{"formula": "rhombohedral Al₂In₅N₇", "sg": "R3̄m", "xc": "RPBE", "remark": "doubtful", "directional harmonic mean hole mass ⟨1/mh*⟩⁻¹ [m_0]": 0.758}
{"formula": "monoclinic In₅P₄As", "sg": "Cm", "xc": "SCAN", "directional harmonic mean hole mass ⟨1/mh*⟩⁻¹ [m_0]": 0.130}
{"formula": "MgCdZn2O4", "sg": "P3m1", "xc": "WC", "directional harmonic mean hole mass ⟨1/mh*⟩⁻¹ [m_0]": 0.511}
{"formula": "Zn2SnGeO6", "sg": "R3", "xc": "DFT (PBE)", "directional harmonic mean hole mass ⟨1/mh*⟩⁻¹ [m_0]": 2.207}
{"formula": "Cs2CdSe2O6", "sg": "R-3m", "xc": "DFT (PBE)", "remark": "doubtful", "directional harmonic mean hole mass ⟨1/mh*⟩⁻¹ [m_0]": 3.266}
{"formula": "monoclinic AlGa₃InN₅", "sg": "Cm", "case": "+3% uniaxial strain along [100], other dimensions held", "xc": "DFT (PBE)", "remark": "doubtful", "directional harmonic mean hole mass ⟨1/mh*⟩⁻¹ [m_0]": 0.350}
{"formula": "rhombohedral CdMg₄S₅", "sg": "R3m", "xc": "PBE+D3(BJ)", "directional harmonic mean hole mass ⟨1/mh*⟩⁻¹ [m_0]": 0.635}
{"formula": "tetragonal TiBaO₃", "sg": "I4/m", "case": "+1% biaxial strain in the (001) plane", "xc": "DFT (PBE)", "remark": "doubtful", "directional harmonic mean hole mass ⟨1/mh*⟩⁻¹ [m_0]": 2.754}